DFT results

[LDA (VWN)] GdMg3 (Fm-3m, cubic), (110) facet, 7.7 Å film (remark: not the ground state; doubtful: it includes the strain energy of another functional's geometry): surface energy = 0.99 J m-2
[vdW-DF2] Ta4CN3 (P-6m2, hexagonal), (11-20) facet, 5.9 Å film (remark: doubtful: it includes the strain energy of another functional's geometry): surface energy = 2.60 J m-2